Computed values

We ran DFT-r2SCAN on monoclinic Ce₅ThP₆ (C2/m) and found that its atomic volume is 26.0 Å³/atom.
We ran DFT-r2SCAN on tetragonal Ti₂Ru₃Sn (P4/mmm) and found that its optical reflectivity R at 450 nm is 60 %, its optical reflectivity R at 550 nm is 54 %, its optical reflectivity R at 633 nm is 55 % and its optical reflectivity R at 650 nm is 55 %.
We ran r2SCAN+U on Tl2CrF5 (P4/mmm) and found that its shortest Cr–F bond length is 1.90 Å and its shortest Tl–F bond length is 2.95 Å.
When Pm6BiO12 (R-3) is calculated with DFT-r2SCAN (remark: 4f levels left out), the D(E_F) with spin-orbit interaction is 0.42 per eV per atom.
We ran r2SCAN+U on Mg2Ni9O13 (C2/m) (remark: metallic, and in good metals electrons carry most of the heat) and found that its B/G is 2.70, its longitudinal wave speed c_L is 6.84 km s⁻¹, its transverse wave speed c_T is 3.41 km s⁻¹, its average sound velocity is 3.82 km s⁻¹, its Debye temperature θ_D is 543 K and its minimal lattice thermal conductivity (k_min) is 1.7 W/m·K.
When rhombohedral YZrPSe (R3m) is calculated with DFT-r2SCAN, the atomic volume is 21.5 Å³/atom.
When tetragonal Pr₆Fe₁₃Hg (I4/mcm) is calculated with DFT-r2SCAN, the mean net atomic charge of Pr from Bader analysis is 1.04 e, the mean net atomic charge of Fe from Bader analysis is -0.32 e and the mean net atomic charge of Hg from Bader analysis is -1.99 e.
When monoclinic C₁₆H₁₁BrO (Pc) is calculated with r2SCAN+rVV10, the mean net atomic charge of C from Bader analysis is 0.03 e, the mean net atomic charge of H from Bader analysis is 0.07 e, the mean net atomic charge of O from Bader analysis is -1.21 e and the mean net atomic charge of Br from Bader analysis is -0.09 e.
When cubic NiPdAuZn (F-43m) is calculated with DFT-r2SCAN, the plasma frequency is 4.89 eV, the v_F,rms is 4.97 ×10⁵ m/s and the ρλ is 10.7 ×10⁻¹⁶ Ω m².
When tetragonal Sr₂Rh₃PdGe₄ (P-4m2) is calculated with DFT-r2SCAN, the Pd quadrupolar coupling constant C_Q (absolute value) is 109 MHz and the highest Pd NQR frequency is 32.8 MHz.
We ran DFT-r2SCAN on tetragonal Fe₅Al₄ (I4/mmm) (remark: metallic, and in good metals electrons carry most of the heat) and found that its B/G is 2.24, its longitudinal wave speed c_L is 6.29 km s⁻¹, its transverse wave speed c_T is 3.32 km s⁻¹, its average sound velocity is 3.71 km s⁻¹, its Debye temperature θ_D is 471 K and its minimal lattice thermal conductivity (k_min) is 1.3 W/m·K.
We ran DFT-r2SCAN on V5W6Mo (Immm) and found that its ratio of absorption cross-section to particle volume for a small sphere suspended in water at wavelengths of 400 to 700 nm is 11 μm²/μm³ and its ratio of absorption cross-section to particle volume for a small sphere suspended in water at wavelengths of 700 to 1350 nm is 4.4 μm²/μm³.
When tetragonal Cu₂MnHfS₄ (I-42m) is calculated with r2SCAN shifted to the HSE06 gap, the zero-frequency electronic refractive index is 2.62, the electronic part of the relative permittivity (ε_el) is 6.84, the n at 589 nm is 2.86, the optical anisotropy Δn in the long-wavelength limit is 0.062, the double refraction for 589 nm light is 0.087 and the direct-transition absorption onset at α = 1 × 10⁴ cm⁻¹ is 2.82 eV.
We ran r2SCAN+U on AlTiO3 (P1) and found that its elastic tensor component C11 is 374 GPa, its elastic tensor component C12 is 161 GPa, its elastic tensor component C13 is 147 GPa, its elastic tensor component C22 is 374 GPa, its elastic tensor component C23 is 144 GPa and its elastic tensor component C33 is 387 GPa.
We ran r2SCAN+rVV10 on trigonal As₂Te (P-3m1) and found that its compression modulus is 41 GPa.
When Ra2AcRuO6 (C2/m) is calculated with DFT-r2SCAN, the shortest Ru–O bond length is 1.96 Å, the shortest Ac–O bond length is 2.43 Å and the shortest Ra–O bond length is 2.92 Å.
We ran r2SCAN+U on orthorhombic CuCr₂PuO₈ (Cmmm) and found that its PDOS(E_F) of copper 3d orbitals per eV per atom of Cu is 0.80, its PDOS(E_F) of chromium 3d orbitals per eV per atom of Cr is 0.57, its PDOS(E_F) of plutonium 6d orbitals per eV per atom of Pu is 0.034, its PDOS(E_F) of plutonium 5f orbitals per eV per atom of Pu is 0.41 and its PDOS(E_F) of oxygen 2p orbitals per eV per atom of O is 0.22.
When NiCr5S8 (P-1) is calculated with DFT-HSE06, the calculated bandgap E_g for a single spin orientation is 2.51 eV.
We ran DFT-r2SCAN on HfZr2N (Cmc21) and found that its compression modulus is 139 GPa.
We ran DFT-r2SCAN on trigonal La₂Ga₆Sn (P-3m1) and found that its zz component of the La electric-field-gradient tensor in its principal axis system is -1.65 ×10²¹ V/m², its asymmetry parameter of the electric field gradient at La is 0.00, its La quadrupolar coupling constant C_Q (absolute value) is 8.21 MHz, its highest La NQR frequency is 1.76 MHz, its zz component of the Ga electric-field-gradient tensor in its principal axis system is 5.18 ×10²¹ V/m² and its asymmetry parameter of the electric field gradient at Ga is 0.68.
We ran DFT-r2SCAN on Ti3CuIn (C2/m) and found that its magnetic moment per atom is 0.00 μB per atom.
When Mn2PdPt (I4/mmm) is calculated with DFT-r2SCAN, the zz component of the Mn electric-field-gradient tensor in its principal axis system is -1.48 ×10²¹ V/m², the asymmetry parameter of the electric field gradient at Mn is 0.00, the Mn quadrupolar coupling constant C_Q (absolute value) is 11.8 MHz, the highest Mn NQR frequency is 3.54 MHz, the zz component of the Pd electric-field-gradient tensor in its principal axis system is 5.55 ×10²¹ V/m² and the asymmetry parameter of the electric field gradient at Pd is 0.00.
When monoclinic PdSn₄Se₃ (Pm) is calculated with r2SCAN+rVV10, the volumetric mass density is 6.86 g/cm3.
When monoclinic Tl₂SbCl₅ (C2) is calculated with r2SCAN+rVV10, the electron occupation of the 6s subshell per thallium atom is 2.0, the occupied Tl 6s band centre relative to the VBM is -3.33 eV, the electron occupation of the 6p subshell per thallium atom is 0.7, the electron occupation of the 5s subshell per antimony atom is 1.9, the occupied Sb 5s band centre relative to the VBM is -7.30 eV and the electron occupation of the 5p subshell per antimony atom is 2.0.
We ran DFT-r2SCAN on Cr2Ni9Sb (P4/mmm) and found that its PDOS(E_F) of chromium 3d orbitals per eV per atom of Cr is 1.13, its PDOS(E_F) of nickel 3d orbitals per eV per atom of Ni is 0.78, its PDOS(E_F) of antimony 5s orbitals per eV per atom of Sb is 0.025 and its PDOS(E_F) of antimony 5p orbitals per eV per atom of Sb is 0.29.
When triclinic KCoNpN₃ (P-1) is calculated with DFT-r2SCAN, the Co spin moment magnitude (with SOC) is 1.24 Bohr magnetons and the Np spin moment magnitude (with SOC) is 1.33 Bohr magnetons.
When hexagonal Mg₃Ga₄Ge₂ (P-62m) is calculated with DFT-r2SCAN, the zz component of the Mg electric-field-gradient tensor in its principal axis system is 0.29 ×10²¹ V/m², the asymmetry parameter of the electric field gradient at Mg is 0.41, the Mg quadrupolar coupling constant C_Q (absolute value) is 1.37 MHz, the highest Mg NQR frequency is 0.400 MHz, the zz component of the Ge electric-field-gradient tensor in its principal axis system is -6.60 ×10²¹ V/m² and the asymmetry parameter of the electric field gradient at Ge is 0.00.
We ran DFT-r2SCAN on monoclinic KIn₃S₅ (C2/m) and found that its mean atoms-in-molecules (AIM) basin volume for K is 22.9 Å³, its mean atoms-in-molecules (AIM) basin volume for In is 15.6 Å³ and its mean atoms-in-molecules (AIM) basin volume for S is 29.3 Å³.
When bradleyite (Na₃Mg(CO₃)(PO₄)) is calculated with DFT-r2SCAN, the enthalpy of formation is -2.35 eV per atom.
We ran DFT-r2SCAN on tetragonal ordered Ta₀.₅Nb₂.₅W (I4/mmm) (remark: metallic, and in good metals electrons carry most of the heat) and found that its B/G is 5.02, its longitudinal wave speed c_L is 4.64 km s⁻¹, its transverse wave speed c_T is 1.84 km s⁻¹, its average sound velocity is 2.09 km s⁻¹, its Debye temperature θ_D is 240 K and its minimal lattice thermal conductivity (k_min) is 0.69 W/m·K.
When trigonal Fr₂UCl₆ (P-3m1) is calculated with r2SCAN+U, the basal-plane hole effective mass is 18 m0 and the m_h* along c is 24 m0.
When cubic ScHfPdCu (F-43m) is calculated with DFT-r2SCAN, the PDOS(E_F) of scandium 3d orbitals per eV per atom of Sc is 0.72, the PDOS(E_F) of hafnium 5d orbitals per eV per atom of Hf is 1.12, the PDOS(E_F) of palladium 4d orbitals per eV per atom of Pd is 0.20 and the PDOS(E_F) of copper 3d orbitals per eV per atom of Cu is 0.11.